Within r2SCAN, a neutral O monovacancy (VO) (next to 2 Nb) in LiBa3Nb2O9 in P-3m1 (45-atom cell, from the pure elements) is found to have a formation energy E_f of -0.42 eV.
Within PET-MAD-S 1.6 (machine-learned potential), a neutral Ag monovacancy (VAg) (next to 10 Ag and 2 Ir) in IrAg8 in I4/mmm (27-atom cell, Ir-rich) is found to have a formation energy E_f of 1.28 eV.
A neutral Se vacancy (site 4 of 4) in Mg3Cd3S2Se4 in Cm (36-atom cell, from the pure elements) was studied in r2SCAN+rVV10, where its formation energy E_f equals 3.85 eV.
A neutral Y-on-Ir antisite in Y2IrRh in P4/mmm (32-atom cell, from the pure elements) was studied in optB88-vdW (remark: doubtful: it includes the strain energy of another functional's geometry), where its formation energy E_f equals 2.89 eV.